Computed values

When intermetallic Ba4CuAu [P2/m, monoclinic] is calculated with r2SCAN, the volume is 41.3 Å3/atom.

When K2Li2SSe [P4mm] is calculated with HSE06 (remark: doubtful), the hole effective mass (harmonic mean over directions) is 1.068 m_e.

We ran r²SCAN+D3(BJ) on Zn3Ga3Te2SeI3 [P31m, trigonal] and found that its lowest ω_opt(Γ) (< 0 if imaginary) is 44.39 cm-1.

We ran HSE12s on HfSeH2 [R3m, rhombohedral] (with the lattice vectors of HfSH2) and found that its theoretical minimum direct energy gap is 1.255 eV.

When intermetallic HfAuIn [F-43m, cubic] is calculated with MS0, the theoretical band gap is 0.53 eV.

We ran PBEsol on the actinium lutetium oxide Ac3LuO6 [Cm, monoclinic] and found that its mean clamped-ion dielectric constant is 4.575 and its directionally averaged long-wavelength refractive index is 2.139.

We ran HSE06 on the rhodium nickel silicide RhNiSi4 [R-3m, rhombohedral] and found that its bulk modulus is 174 GPa.

When NaScS2O8 [P-3m1, trigonal] is calculated with PBEsol (remark: without LO-TO splitting), the highest optical phonon frequency at Γ is 1248 cm-1.

We ran SevenNet-l3i5 (machine-learned potential) on Hf4CB3 [Pm-3m, cubic] and found that its longitudinal wave speed cL in a polycrystal is 5.561 km s⁻¹, its speed of sound (shear waves, polycrystal) is 3.202 km s⁻¹ and its Debye temperature from elastic wave velocities is 442.4 K.

When Mg2Hg4Se5S [Cm, monoclinic] (+1.5% biaxial strain parallel to (100), zero out-of-plane strain) is calculated with HSE06, the theoretical minimum direct energy gap is 1.042 eV, the strain energy is 4.319 meV/atom and the mean in-plane stress σ∥ (positive = tensile) is 1.612 GPa.

We ran PET-OMAD-S+D3(BJ) (machine-learned potential) on the silver mercury gallium telluride AgHg2GaTe4 [I-42m, tetragonal] (-2.4% biaxial strain parallel to (001)) (remark: without LO-TO splitting) and found that its highest optical phonon frequency at Γ is 206 cm-1.

We ran AM05 on ScTiNi4 [F-43m] and found that its DOS within ~0.2 eV of EF is 0.944 states/eV per atom.

We ran BEEF-vdW on TaMoCuPt [Pmmm] and found that its DOS within ~0.2 eV of EF is 0.967 states/eV per atom and its average electron speed at the Fermi level is 3.646 10⁵ m/s.

When SrIrCoB2 [I-4m2] is calculated with vdW-DF3-opt2, the DOS within ~0.2 eV of EF is 0.228 states/eV per atom.

We ran SCAN on the molybdenum selenide MoSe3 [P6_322, hexagonal] (remark: doubtful: the cell's symmetry or starting geometry may have kept it from a lower structure) and found that its theoretical band gap is 0.00 eV.

When the gallium aluminum nitride GaAl3N4 [P3m1, trigonal] (at a pressure of 10 GPa) is calculated with r2SCAN (remark: without LO-TO splitting), the highest optical phonon frequency at Γ is 874 cm-1.

When intermetallic HfTaW [Imma, orthorhombic] is calculated with HSE06 (remark: without LO-TO splitting), the highest optical phonon frequency at Γ is 247 cm-1.

When SnGe2C [R3m, rhombohedral] is calculated with PET-OMAD-S (machine-learned potential), the bulk modulus is 89 GPa.

We ran r2SCAN on Ti3C2N [P-3m1] (+2.4% uniaxial strain along [1-100], other dimensions held) and found that its avg. NN distance rNN is 2.143 angstrom, its shortest N–X distance (X in the first shell) is 2.168 angstrom and its largest N–ligand distance in the first coordination shell is 2.203 angstrom.

We ran HSE12s on 4H-ZnS [P63mc] (at 2.5 GPa) and found that its theoretical minimum direct energy gap is 3.749 eV. Experimentally, ZnS (4H, P63mc) at ambient pressure has a band gap of 3.85 eV.

When Mg2Sb3As [C2, monoclinic] is calculated with HSEsol+SOC, the theoretical band gap is 1.21 eV.

We ran PBEsol on the magnesium zinc oxide Mg2ZnO3 [I4/mmm, tetragonal] (remark: without LO-TO splitting) and found that its highest optical phonon frequency at Γ is 558 cm-1.

When intermetallic ScCuCoGa [F-43m, cubic] is calculated with SevenNet-0 (machine-learned potential) (remark: without LO-TO splitting), the highest optical phonon frequency at Γ is 216 cm-1.

We ran PBEsol on the strontium gold antimonide Sr2AuSb [Amm2, orthorhombic] and found that its Hill shear modulus is 20.73 GPa, its E_Hill is 53.40 GPa, its energy difference ΔE with respect to the Fm-3m phase is 39.24 meV/atom, its Hill-averaged Poisson ratio is 0.288, its longitudinal wave speed cL in a polycrystal is 3.232 km s⁻¹ and its speed of sound (shear waves, polycrystal) is 1.763 km s⁻¹.